Calculated properties

At the BEEF-vdW level, CGaHfNb (P63mc) (compare: mixture) shows a formation energy in BEEF-vdW of -0.640 eV per atom, a spread of the formation energy over BEEF-vdW's ensemble of 0.131 eV per atom, a spread of the energy above the mixture of its competing phases of 22 meV per atom and a share of the ensemble in which it lies below the mixture of its competing phases of 76 %.
According to BEEF-vdW, Al5Ni2Ta (I4/mmm) (compare: mixture) has a formation energy in BEEF-vdW of -0.464 eV per atom, a spread of the formation energy over BEEF-vdW's ensemble of 0.044 eV per atom, a spread of the energy above the mixture of its competing phases of 40 meV per atom and a share of the ensemble in which it lies below the mixture of its competing phases of 19 %.